HISS predicts that the complex formed by Hf-site Si and the O vacancy in baddeleyite-type hafnia (O site with 3 Hf ligands, mean bond length 2.08 Å, net spin moment 0 μB when the charge is -2 and 1 μB when it is -3, metastable geometry at charge -3) (remark: it has rearranged away from the named sites; one charge is never the lowest (negative U)) has a mass-weighted atomic displacement between the relaxed -2 and -3 charge states of 5.01 amu^½ Å and a largest atomic displacement between the -2 and -3 charge states of 0.37 Å.
DD-r²SCAN gives C on O's site in HfZrO4 (Pc) (on the O site with 2 Hf + 2 Zr neighbours at a mean 2.19 Å, net spin 0 μB at charge +2 and 1 μB at charge +1, in a metastable form at charge +2) (remark: one charge is never the lowest (negative U)) a mass-weighted atomic displacement between the relaxed +2 and +1 charge states of 3.11 amu^½ Å and a largest atomic displacement between the +2 and +1 charge states of 0.26 Å.
HISS gives Be on Si's site next to Cl on C's site in 4H-SiC (P63mc) (on the hexagonal site of C and the quasi-cubic site of Si, net spin 1 μB at charge 0 and 0 μB at charge -1) (remark: depends on the cell's size) a mass-weighted atomic displacement between the relaxed 0 and -1 charge states of 1.04 amu^½ Å and a largest atomic displacement between the 0 and -1 charge states of 0.13 Å.
HSE06 hybrid DFT predicts that Ga-site Be in monoclinic gallium(III) oxide (on Ga bonded to 4 O at 1.84 Å on average, magnetization 1 μB per cell at charge 0 and 0 μB per cell at charge -1) has a mass-weighted atomic displacement between the relaxed 0 and -1 charge states of 2.72 amu^½ Å and a largest atomic displacement between the 0 and -1 charge states of 0.32 Å.